First-principles data

With r²SCAN+rVV10, we obtain for a loss peak (mostly the Si-O stretch of O bonded to Hf and Si; the higher in wavenumber of 2 such) in the infrared difference spectrum (after less before, reacting groups only, field normal to the surface, 20 cm-1 line width) of the step (O)2HfCl2* + H2O → (O)2HfCl(OH)* + HCl (earlier: HfCl4 binds at O-H and loses Cl as HCl, then the grafted group loses Cl as HCl to another O-H) on amorphous SiO2 with 4.1 OH per nm² (1.5 nm² cell) (remark: not checked against measurements; one small patch, and a learned potential made the glass; the product may have lower forms) a loss of infrared intensity per cell, expressed as that of a single line of equal height of 170 km/mol. Calculations on a loss peak (mostly the bend of OH bonded to two Hf) in the infrared difference spectrum (after less before, reacting groups only, field normal to the surface, 20 cm-1 line width) of the step O-H* + MoO2Cl2 → O-MoO2Cl* + HCl on hydroxylated m-HfO2(001) with 7.6 bridging OH/nm² (1.1 nm² surface cell) with r²SCAN+rVV10 (remark: not checked against measurements; the product may have lower forms) yield a loss of infrared intensity per cell, expressed as that of a single line of equal height of 2.5 km/mol.